| formula | symmetry | case | experiment | theory | remark | result |
|---|---|---|---|---|---|---|
| La3AsSe3 | R3c | neutral Vac_Se | - | r²SCAN+rVV10 | - | total magnetic moment change ΔM upon vacancy formation 0.00 μB |
| Zn5S3F4 | P-4m2 | - | - | r²SCAN+rVV10 | - | shear modulus 18 GPa; Young's modulus 50 GPa |
| Pt12Pd5Sr7 | P-43m | - | - | DFT (r2SCAN) | - | average volume per atom 20 Å3/atom |
| Al3Re9Hf4Sc2 | R-3m | - | - | DFT (r2SCAN) | - | average volume per atom 17 Å3/atom |
| CdCsAs | P4/nmm | - | - | G0W0 with spin-orbit coupling | - | calculated band gap 0.9 eV |
| TaMg2N3 | C2/m | - | - | DFT (r2SCAN) | - | density ρ 7.23 g/cm3; energy relative to competing phases -205 meV/atom; cohesive energy per atom 5.61 eV per atom |
| Hf3Ir2CuInSb2 | Imm2 | - | - | hybrid DFT (HSE06) | - | calculated lowest direct bandgap 1.28 eV; calculated band-gap energy (incl. SOC) 0.90 eV |
| AlSiCN | P3m1 | - | - | r²SCAN+rVV10 | - | heat of formation -1.0 eV per atom |
| Bi4Cu3La3 | I-43d | - | - | r²SCANh | - | heat of formation -0.8 eV per atom |
| SnFe2Rb2Si5O16 | P1 | - | - | r²SCAN+U | - | shear modulus 19 GPa; Young's modulus 52 GPa |
| Nb2TaO6 | P42/mnm | - | - | DFT (r2SCAN) | - | K_0 243 GPa |
| chalcopyrite zinc silicon diphosphide | I-42d | - | density 3.39 g/cm³ (X-ray) | DFT (r2SCAN) | - | density ρ 3.41 g/cm3; energy relative to competing phases -156 meV/atom; cohesive energy per atom 3.63 eV per atom |
| InSmSrSeS3 | Pnma | - | - | hybrid DFT (HSE06) | 4f levels left out | calculated lowest direct bandgap 2.54 eV; calculated band-gap energy (incl. SOC) 2.35 eV |
| La2Au5Ge3 | Ibam | - | - | DFT (r2SCAN) | - | shear modulus 28 GPa; Young's modulus 76 GPa |
| NiHfGe | Pnma | (101) slab, treated as non-magnetic | - | DFT (r2SCAN) | - | surface formation energy 2.0 J/m^2 |
| Ti6Zr2GdBa6KO24 | Cm | - | - | DFT (r2SCAN) | the magnetic order is undecided | maximum local magnetic moment 6.89 μB; net magnetization 0.15 T; energy by which FM order is favored over the best competing order 0.0 meV per magnetic atom |
| GaCuLa4As2F2 | P63/mmc | - | - | DFT (r2SCAN) | - | K_0 73 GPa |
| orthorhombic calcium titanium trioxide | Pnma | - | formation enthalpy -1660.6 kJ/mol, or -3.4422 eV/atom (298 K) | DFT-PBEsol | - | heat of formation -3.2 eV per atom |
| RuYSi2 | Cmcm | (061) slab | - | DFT (r2SCAN) | - | workfunction 4.1 eV |
| Li2Ni2Mo3O12 | P-1 | - | Li2Ni2Mo3O12 (Pnma): density 4.36 g/cm³ (single crystal) | r²SCAN+U | - | density ρ 4.03 g/cm3 |
| CuPd6Fe | Fm-3m | - | - | DFT (r2SCAN) | - | calculated band gap 0.0 eV |
| Ge5SiAs4 | C2/m | - | - | DFT (r2SCAN) | - | K_0 25 GPa |
| ScGeS | P4/nmm | (001) slab | - | DFT (r2SCAN) | on (001), next to S and Sc | energy barrier for dissociating gaseous H2 on the surface (r²SCAN) 1.65 eV; E_TS(H2 dissociation, r²SCAN) 1.65 eV; r2SCAN energy of H2 fragments coadsorbed on neighboring sites 1.53 eV |
| Zr8GeSi7 | C2 | - | - | DFT (r2SCAN) | - | average energy of a set of vacancies 2.14 eV |
| ScLa7 | Cmmm | - | - | DFT (r2SCAN) | - | heat of formation 0.0 eV per atom |
| TaBiLi2O6 | R-3 | (0001) slab | - | r²SCAN+rVV10 | - | depth of the valence band maximum below the vacuum level in semilocal DFT 7.17 eV; semilocal EA 4.76 eV |
| ZnTiB2O6 | R-3 | - | - | hybrid DFT (HSE06) | - | calculated band gap 4.4 eV |
| MnGa3Al4O12 | P-1 | - | - | r²SCAN+U | - | magnetization M 0.0 Bohr magnetons per atom |
| Ga7AlO12 | R-3 | (3-2-12) surface | - | r²SCAN+rVV10 | - | surface formation energy 1.8 J/m^2 |
| ZnSiO4H2 | P2/c | - | - | r²SCAN+D4 | - | heat of formation -1.9 eV per atom |
| NbCrInO7 | R-3 | - | - | DFT (r2SCAN) | - | clamped-ion permittivity ε_∞ computed with the r2SCAN functional 4.23 |
| CrTa2Re2O15 | P-1 | - | - | hybrid DFT (HSE06) | - | calculated band gap 2.4 eV |